- a-In-Ga-O (cation ratio In:Ga = 1:1), In atom (with a share of the trapped electrons; neighbours O at 2.15, 2.18, 2.23 and 2.27 Å; nearest metal In at 2.77 Å; 3.96 Å from the defect) at interstitial H (charge -1; as a hydroxyl; nearest metals Ga at 2.4 Å, In at 2.5 Å, In at 2.6 Å, Ga at 2.6 Å and Ga at 2.8 Å): r2SCAN meta-GGA (remark: a learned potential made the glass; it may ionize in a larger cell; metals trap two of the electrons, and in HSE06 such forms are almost never as stable as charge +1; includes a lasting rearrangement of the glass) excess s-electron population in the atomic sphere over that of the same atom in the absence of the defect 0.16
- a-InGaZnO₄ (low density, 5.24 g/cc), In atom (with a share of the trapped electrons; neighbours O at 2.16, 2.29, 2.30 and 2.50 Å; nearest metal In at 2.84 Å; 1.77 Å from the defect) at an O vacancy holding one H (charge -1; as H on metal; the missing O was bonded to 2 In and 1 Zn; nearest metals In at 1.5 Å, In at 1.8 Å, Zn at 2.1 Å, Ga at 3.3 Å and Zn at 3.5 Å): r2SCAN meta-GGA (remark: a learned potential made the glass; it may ionize in a larger cell; metals trap two of the electrons, and in HSE06 such forms are almost never as stable as charge +1) excess s-electron population in the atomic sphere over that of the same atom in the absence of the defect 0.24